When Al2PAs (space group P3m1) is calculated with HSE06@PBE, the theoretical band gap is 2.4 eV.